Calculated properties

formula & symmetry & case & theory & remark & result \\
\hline
fluorite-type CoSi2 & Fm-3m & (111) surface, 9.2 Å film & DFT-LDA & - & electronic density of states near the Fermi level (within about 0.2 eV) 0.725 states/eV per atom \\
rock-salt InN(0 0 1) surface & Fm-3m, #225 & 9.3 Å slab & DFT-LDA & doubtful & electronic density of states near the Fermi level (within about 0.2 eV) 0.088 states/eV per atom \\
CuAuSn & - & film, in (001) orientation,, t ≈ 13 Å, outermost Sn atoms replaced with Pb & GGA-PBE & - & electronic density of states near the Fermi level (within about 0.2 eV) 0.424 states/eV per atom \\
Li2AgCd(1 0 0) surface & F-43m, #216 & 9.2 Å slab & rev-vdW-DF2 & doubtful & electronic density of states near the Fermi level (within about 0.2 eV) 0.522 states/eV per atom \\
CrNiTe2 & Imm2 & (010) surface, 5.7 Å film & GGA-PBE & - & electronic density of states near the Fermi level (within about 0.2 eV) 0.803 states/eV per atom; degree of spin polarisation around E_F 18.90 %; largest local spin magnetic moment μ_spin 3.689 Bohr magnetons \\
NiAs2 & - & (001) film, about 9 Å thick, with Co for the outermost Ni & GGA-PBEsol & - & electronic density of states near the Fermi level (within about 0.2 eV) 0.561 states/eV per atom \\
L21 NbRu2Al(1 1 0) surface & - & 6.5 Å slab & r²SCAN & - & electronic density of states near the Fermi level (within about 0.2 eV) 0.707 states/eV per atom \\
RbC8 & P6/mmm & (10-10) surface, 8.5 Å film & DFT-LDA & - & electronic density of states near the Fermi level (within about 0.2 eV) 0.535 states/eV per atom \\
Co2Al3(1 0 0) surface & C2/m, #12 & 14.8 Å slab & r²SCAN & doubtful: the cells may differ in a second way, such as a distortion that only some of them made, so their differences needn't come from the stated change & electronic density of states near the Fermi level (within about 0.2 eV) 0.505 states/eV per atom \\
L12 La3In(1 1 1) surface & Pm-3m, #221 & 14.7 Å slab & r²SCAN & - & electronic density of states near the Fermi level (within about 0.2 eV) 1.179 states/eV per atom \\
orthorhombic NiGe & Pnma, #62 & - & WC & - & electronic density of states near the Fermi level (within about 0.2 eV) 0.300 states/eV per atom \\
B19 TiPd(1 1 0) surface & Pmma, #51 & 9.6 Å slab & r²SCAN & - & electronic density of states near the Fermi level (within about 0.2 eV) 1.086 states/eV per atom \\
NiIrSi2(1 0 0) surface & Pmn21, #31 & 6.9 Å slab & DFT-LDA & - & electronic density of states near the Fermi level (within about 0.2 eV) 0.533 states/eV per atom \\
PdNiBi2 & P-3m1, #164 & - & GGA-PBE & - & electronic density of states near the Fermi level (within about 0.2 eV) 0.607 states/eV per atom; mean Fermi speed 6.420 10⁵ m/s \\
TiAl2 & - & (001) film, about 12 Å thick, with Ge for the outermost Al & r²SCAN & - & electronic density of states near the Fermi level (within about 0.2 eV) 0.475 states/eV per atom \\
bcc Nb(1 1 1) surface & - & 5.6 Å slab & DFT-LDA & - & electronic density of states near the Fermi level (within about 0.2 eV) 0.834 states/eV per atom \\
Al4C2Si & R-3m & - & vdW-DF-cx & - & electronic density of states near the Fermi level (within about 0.2 eV) 0.237 states/eV per atom \\
AuNiPdSn(11-20) surface & P3m1, #156 & 8.0 Å slab & GGA-PBEsol & doubtful & electronic density of states near the Fermi level (within about 0.2 eV) 0.536 states/eV per atom \\
ScAg2(1 1 0) surface & I4/mmm, #139 & 12.6 Å slab & r²SCAN & - & electronic density of states near the Fermi level (within about 0.2 eV) 0.611 states/eV per atom \\
Sc2CO & R-3m, #166 & - & r²SCAN & - & electronic density of states near the Fermi level (within about 0.2 eV) 0.032 states/eV per atom \\
MoReSe4 & Cm, #8 & 2D form, 1 ML & DFT-LDA & - & electronic density of states near the Fermi level (within about 0.2 eV) 0.437 states/eV per atom \\
La2Sb & I4/mmm, #139 & - & revPBE & - & electronic density of states near the Fermi level (within about 0.2 eV) 1.349 states/eV per atom \\
B20 MnSi(0 0 1) surface & - & 4.5 Å slab & GGA-PBEsol & - & electronic density of states near the Fermi level (within about 0.2 eV) 0.643 states/eV per atom; degree of spin polarisation around E_F -25.53 %; largest local spin magnetic moment μ_spin 2.739 Bohr magnetons \\
WMoN(1 0 0) surface & I-4m2, #119 & 8.5 Å slab & DFT-LDA & - & electronic density of states near the Fermi level (within about 0.2 eV) 0.524 states/eV per atom \\
Ti3CN2(10-10) surface & P-3m1, #164 & 5.2 Å slab & GGA-PBE & doubtful: the average over energy may be far from the value at the Fermi level itself, and can even change the other way & electronic density of states near the Fermi level (within about 0.2 eV) 0.477 states/eV per atom \\
zinc-blende TaC & - & - & GGA-PBEsol & - & electronic density of states near the Fermi level (within about 0.2 eV) 0.360 states/eV per atom; mean Fermi speed 6.942 10⁵ m/s \\
Nb2AlC MAX phase & - & - & GGA-PBEsol & - & electronic density of states near the Fermi level (within about 0.2 eV) 0.396 states/eV per atom \\
1T-TiSe2 & P-3m1 & sheet, 2 layers & GGA-PBE & - & electronic density of states near the Fermi level (within about 0.2 eV) 0.282 states/eV per atom \\
1T-TaS2 & P-3m1, #164 & 2D form, 2 layers thick & DFT-LDA & - & electronic density of states near the Fermi level (within about 0.2 eV) 0.544 states/eV per atom \\
TiSi(10-10) surface & P63/mmc, #194 & 5.9 Å slab & GGA-PBE & doubtful & electronic density of states near the Fermi level (within about 0.2 eV) 0.411 states/eV per atom \\
NbWMoS6 & Cm & sheet, 1 layer & PBE+D3(BJ) & - & electronic density of states near the Fermi level (within about 0.2 eV) 0.380 states/eV per atom \\
HfZrC2(10-10) surface & R-3m, #166 & 4.7 Å slab & GGA-PBEsol & - & electronic density of states near the Fermi level (within about 0.2 eV) 0.852 states/eV per atom \\